Computed values

r2SCAN with HSE06 band edges + a polaron self-interaction correction run on triclinic HZO (P-1), substitutional La impurity at the Hf site (La_Hf), ordered alloy, under the most favorable growth conditions for the defect, Δμ_La = -8.08 eV and Δμ_Hf = -9.21 eV relative to the elemental phases (remark: not checked against measurements) finished: formation energy with Fermi level at valence band top (charge 0) = 2.99 eV
r2SCAN with HSE06 band edges run on cuprite (cuprous oxide), substitutional Pd impurity at the Cu site (Pd_Cu), best-case growth conditions for incorporation, μ_Pd = -0.4 eV and μ_Cu = 0 eV with the elemental standard states as zero (remark: not checked against measurements) finished: formation energy with Fermi level at valence band top (charge +1) = 0.19 eV, formation energy with Fermi level at valence band top (charge 0) = 0.91 eV, formation energy with Fermi level at valence band top (charge -1) = 2.34 eV, formation energy with Fermi level in mid gap = 0.91 eV
r2SCAN+rVV10 with HSE06 band edges run on 1T-hafnium disulfide (P-3m1), substitutional O impurity at the S site (O_S), best-case growth conditions for incorporation, μ_O = -5 eV and μ_S = -1.85 eV with the elemental standard states as zero (remark: not checked against measurements) finished: formation energy with Fermi level at valence band top (charge 0) = 0.74 eV, formation energy with Fermi level in mid gap = 0.74 eV
r2SCAN with HSE06 band edges run on alpha-gallium oxide, substitutional B impurity at the Ga site (B_Ga), best-case growth conditions for incorporation, μ_B = -1.53 eV and μ_Ga = -0.17 eV with the elemental standard states as zero (remark: an unsure finite-size correction; not checked against measurements) finished: formation energy with Fermi level at valence band top (charge +4) = -1.34 eV